First-principles data

With hybrid DFT (HSE06), we obtain for Al4N2AsSb (space group #25) a density of states within about 0.2 eV of the Fermi level of 0.136 states/eV per atom. Calculations on Hf2CS MAX phase ((0001)-plane biaxial strain: -2%) with DFT (PBEsol) yield a density of states within about 0.2 eV of the Fermi level of 0.163 states/eV per atom, an energy relative to the unstrained cell of 14.03 meV/atom and a mean in-plane stress, positive in tension of -7.646 GPa. With DFT (PBEsol), we obtain for FeNaP (space group #129) (under 4.5 GPa) a density of states within about 0.2 eV of the Fermi level of 0.434 states/eV per atom. With DFT (LDA), we obtain for NiWP (space group #189) ([0001] axis strained uniaxially by -3.6%) a density of states within about 0.2 eV of the Fermi level of 0.691 states/eV per atom. Calculations on GeSiC (space group Ima2) (at 1.5 GPa) with GFN1-xTB (tight binding) yield a density of states within about 0.2 eV of the Fermi level of 0.396 states/eV per atom. Calculations on InCu2AgPd2 (space group #187) with DFT (r2SCAN) yield a density of states within about 0.2 eV of the Fermi level of 0.334 states/eV per atom. Experimentally, Mn3Si (DO3, Fm-3m) at ambient pressure has an ordered moment of 1.72 μB (for Mn, B site). With DFT (r2SCAN), we obtain for trimanganese silicide (space group #223) (under 6 GPa) a density of states within about 0.2 eV of the Fermi level of 0.966 states/eV per atom, a spin polarisation near the Fermi level of 63.96 % and a largest spin moment on one atom of 1.685 μB. With DFT (PBEsol), we obtain for Ag3W5 (space group #35) a density of states within about 0.2 eV of the Fermi level of 0.590 states/eV per atom. Calculations on SnSbSe2 (space group P21/m) (-1.5% biaxial strain in the (001) plane, other dimensions held) with DFT (PBEsol) yield a density of states within about 0.2 eV of the Fermi level of 0.221 states/eV per atom, an energy relative to the unstrained cell of 2.051 meV/atom and a mean in-plane stress, positive in tension of -0.509 GPa. With optB88-vdW, we obtain for Pt2Mo (space group #71) ((010)-plane biaxial strain: -2%) a density of states within about 0.2 eV of the Fermi level of 0.621 states/eV per atom and a mean Fermi velocity of 5.410 10⁵ m/s. With DFT (r2SCAN), we obtain for CuPd2La2 (space group #12) a density of states within about 0.2 eV of the Fermi level of 0.642 states/eV per atom. Calculations on MnPdRhFe (space group #119) (under 6 GPa) with LDA (VWN) yield a density of states within about 0.2 eV of the Fermi level of 0.896 states/eV per atom, a mean Fermi velocity of 2.741 10⁵ m/s and a largest spin moment on one atom of 2.966 μB. Calculations on MgLaNi2As2 (space group P-3m1) with SCAN yield a density of states within about 0.2 eV of the Fermi level of 0.459 states/eV per atom. With rVV10, we obtain for rock-salt tantalum carbide ((111)-plane biaxial strain: -3.6%) a density of states within about 0.2 eV of the Fermi level of 0.307 states/eV per atom, a mean Fermi velocity of 9.616 10⁵ m/s, an energy relative to the unstrained cell of 60.79 meV/atom and a mean in-plane stress, positive in tension of -24.44 GPa. Calculations on GaCo2V (space group #225) with PBEsol+SOC yield a density of states within about 0.2 eV of the Fermi level of 0.508 states/eV per atom, a largest spin moment on one atom of 0.893 μB and a largest orbital moment on one atom, in size of 0.021 μB. With vdW-DF-cx, we obtain for NbW (space group #166) a density of states within about 0.2 eV of the Fermi level of 1.174 states/eV per atom, a mean Fermi velocity of 4.931 10⁵ m/s and an energy relative to the Cmme structure of 472.7 meV/atom. Calculations on SnRbTe2 (space group #140) (with the lattice vectors of KSnTe2) with DFT (r2SCAN) yield a density of states within about 0.2 eV of the Fermi level of 0.298 states/eV per atom. Calculations on Fe2TeSeS2 (space group #6) with MS2 yield a density of states within about 0.2 eV of the Fermi level of 0.113 states/eV per atom. Calculations on Al3CuRh (space group #107) with hybrid DFT (HSE06) yield a density of states within about 0.2 eV of the Fermi level of 0.268 states/eV per atom. With AM05, we obtain for Fe5ZrSc4 (space group #123) (under 6 GPa) a density of states within about 0.2 eV of the Fermi level of 1.175 states/eV per atom and a largest spin moment on one atom of 1.560 μB. Calculations on PdIr2Zr (space group #123) with vdW-DF-cx yield a density of states within about 0.2 eV of the Fermi level of 0.672 states/eV per atom, a mean Fermi velocity of 4.748 10⁵ m/s, a shear modulus (Hill average) of 133.7 GPa, a Young's modulus (Hill average) of 342.3 GPa, an elastic constant C11 of 394.4 GPa and an elastic constant C12 of 187.0 GPa. Calculations on Zn2Au2Sr (space group #129) with DFT (r2SCAN) yield a density of states within about 0.2 eV of the Fermi level of 0.432 states/eV per atom. With hybrid DFT (HSE06), we obtain for Hf3Zr3PdSb2 (space group P-62m) (+4.5% biaxial strain in the (0001) plane) a density of states within about 0.2 eV of the Fermi level of 0.360 states/eV per atom. Calculations on Ge5MoRh4 (space group #123) with hybrid DFT (HSE06) yield a density of states within about 0.2 eV of the Fermi level of 0.423 states/eV per atom. With HSEsol, we obtain for Ir2La2MgLiSi4 (space group #21) a density of states within about 0.2 eV of the Fermi level of 0.483 states/eV per atom. Calculations on W3Mo3Si2 (space group #155) with optB88-vdW yield a density of states within about 0.2 eV of the Fermi level of 0.453 states/eV per atom. Calculations on In3Ni2Co (space group #164) with HSEsol yield a density of states within about 0.2 eV of the Fermi level of 0.237 states/eV per atom, a spin polarisation near the Fermi level of -10.75 % and a largest spin moment on one atom of 1.821 μB. Calculations on C49-titanium disilicide with OFR2 yield a density of states within about 0.2 eV of the Fermi level of 0.261 states/eV per atom. With hybrid DFT (HSE06), we obtain for Pt2NbSe4Te2 (space group #8) ([010] axis strained uniaxially by +1%) a density of states within about 0.2 eV of the Fermi level of 0.305 states/eV per atom. Calculations on Cu2In (space group C2/m) with DFT (PBEsol) yield a density of states within about 0.2 eV of the Fermi level of 0.251 states/eV per atom and an energy relative to the P63/mmc structure of -13.94 meV/atom. Calculations on Ni3AlSn2 (space group P4/mmm) (at 2.5 GPa) with WC yield a density of states within about 0.2 eV of the Fermi level of 0.339 states/eV per atom. Calculations on CuPS2 (space group #160) with DFT (LDA) yield a density of states within about 0.2 eV of the Fermi level of 0.235 states/eV per atom and a mean Fermi velocity of 2.725 10⁵ m/s.